## Ni₃Fe₂(SeO₃)₆·2H₂O [P1̄, #2]
r2SCAN+U results
magnetic moment: 0.0 μB/atom

## ErFe₄Al₈ [I4/mmm, #139]
r²SCAN results
remark: 4f moments left out
magnetic moment: 0.5 μB/atom

## Ho2SiI2 [R-3m]
HSE06 results
remark: 4f moments left out
magnetic moment: 0.0 μB/atom

## Ca₂CdO₃ [P3̄m1, #164]
r²SCAN results
magnetic moment: 0.0 μB/atom